Computed values

Crystal & System & Functional & IAO partial charge of Ti [e] & Partial charge of the coordinated H$_{3}$SiO$_{4}$ group in the intrinsic atomic orbital basis [e] & Average H2O ligand charge (IAO) [e] & Intrinsic atomic orbital (IAO) charge of the hydroxo ligand [e] & net atomic charge of the most positive H from IAO population analysis [e] \\
\hline
aqueous [Ti(H3SiO4)(OH)(H2O)4]²⁺ & octahedral, singlet, ligand bound by 1 O, protonated at O ×3; ligand, in any protonation state: silicate & ωB97M-V/SMD//B3LYP-D4 with no outer waters & 1.55 & -0.23 & 0.22 & -0.21 & 0.459 \\